crystal & case & theory & remark & log10 of the uptake rate on Cu(111) over that on aminated cristobalite (150 °C) & log10 of the uptake rate on Cu(111) over that on aminated cristobalite (250 °C) & log10 of the uptake rate on Cu(111) over that on aminated cristobalite (350 °C) \\
\hline
bare Cu(111) versus α-cristobalite SiO2(101) with 4.9 NH2 per nm² & initial uptake of tetrakis(ethylmethylamido)hafnium with no inhibitor, precursor at 10 Pa & transition-state theory on optB88-vdW//r2SCAN+rVV10 (no better than guessing on published processes) & r2SCAN+rVV10 missed its lab check on sticking probabilities; first steps on ideal surfaces, not a film's selectivity; the slab has a lower form; this approach missed its lab check on selectivity; uptake on Cu(111) may be too high & 1.2 & 2.7 & 3.4 \\